Calculated properties

GGA-PBEsol run on Y2CN2O2 in P63/mmc finished: formation energy per atom = -2.29 eV/atom
LDA run on Sr2CuNi2 in Immm (remark: doubtful: it includes the strain energy of another functional's geometry) finished: formation energy per atom = 0.04 eV/atom
optB86b-vdW run on ZnGe in C2/m (remark: doubtful: it includes the strain energy of another functional's geometry) finished: formation energy per atom = 0.16 eV/atom
r²SCAN run on HfNbSn in I4mm finished: formation energy per atom = -0.25 eV/atom
LDA run on Ga₅In₃Sb₈ in P3m1 (remark: doubtful: it includes the strain energy of another functional's geometry) finished: formation energy per atom = -0.07 eV/atom
GGA-PBEsol run on SbB₃As₄ in P4̄m2 finished: formation energy per atom = 0.14 eV/atom
r²SCAN run on Y₂Sb in P4/nmm finished: formation energy per atom = -0.99 eV/atom
GGA-PBEsol run on Si₄CGe₃ in P3m1 finished: formation energy per atom = 0.28 eV/atom
RPA@r2SCAN run on CdScNaH₆ in P6̄ finished: formation energy per atom = -0.17 eV/atom
TM run on Pt₂Ta in Immm finished: formation energy per atom = -0.73 eV/atom
MS2 run on CaSrO₄ in P2/c (remark: doubtful: it includes the strain energy of another functional's geometry) finished: formation energy per atom = -2.13 eV/atom
HSE run on Sn₂Sc₆C in Fm3̄m (remark: doubtful: it includes the strain energy of another functional's geometry) finished: formation energy per atom = -0.69 eV/atom
vdW-DF-cx run on CuCaBa in P4/nmm (remark: doubtful: it includes the strain energy of another functional's geometry) finished: formation energy per atom = 0.01 eV/atom
HSE run on Pb4Hg2Se5Te in P-3m1 (remark: doubtful: it includes the strain energy of another functional's geometry) finished: formation energy per atom = -0.43 eV/atom
r2SCAN+D4 run on InHOS in P2₁/m (remark: doubtful: it includes the strain energy of another functional's geometry) finished: formation energy per atom = -1.17 eV/atom
LDA run on Au₃Cd₂Si in R3̄m (remark: doubtful: it includes the strain energy of another functional's geometry) finished: formation energy per atom = -0.01 eV/atom
r2SCAN+SOC run on CuPtNb in P6̄m2 finished: formation energy per atom = -0.43 eV/atom
MACE-MPA-0 (machine-learned potential) run on Sn₂CdPbS₄ in P2/m finished: formation energy per atom = -0.44 eV/atom
LDA run on Hg6S3Se2Te in P3m1 (remark: doubtful: it includes the strain energy of another functional's geometry) finished: formation energy per atom = -0.20 eV/atom
r²SCAN run on CuSiP₂ in I4̄2d finished: formation energy per atom = -0.18 eV/atom
GGA-PBEsol run on Ga₄CdAs₄S in R3m finished: formation energy per atom = -0.38 eV/atom
r²SCAN run on Ga4BNP4 in Cm finished: formation energy per atom = -0.35 eV/atom
PET-OMat-S (machine-learned potential) run on In₄P₂NSb in P3m1 finished: formation energy per atom = 0.04 eV/atom
HSE run on Cu₇P in Fm3̄m (remark: doubtful: it includes the strain energy of another functional's geometry) finished: formation energy per atom = 0.02 eV/atom
LDA run on Ti2ZrAl6 in P6/mmm (remark: doubtful: it includes the strain energy of another functional's geometry) finished: formation energy per atom = -0.35 eV/atom
GGA-PBEsol run on CsKNaAu3Bi2 in R3m finished: formation energy per atom = -0.31 eV/atom
LDA run on RhIrRuTa in Pmmm (remark: doubtful: it includes the strain energy of another functional's geometry) finished: formation energy per atom = -0.51 eV/atom
AM05+SOC run on SnZnMg in F4̄3m finished: formation energy per atom = -0.09 eV/atom
BEEF-vdW run on BaY2O4 in Fd-3m finished: formation energy per atom = -3.41 eV/atom
r2SCAN+SOC run on AuSr₂ in Pnnm finished: formation energy per atom = -0.59 eV/atom
BEEF-vdW run on SnTiSc₂N in P4/mmm (remark: doubtful: it includes the strain energy of another functional's geometry) finished: formation energy per atom = -1.02 eV/atom
optB88-vdW run on TaTl₂SI₅ in I4mm finished: formation energy per atom = -0.93 eV/atom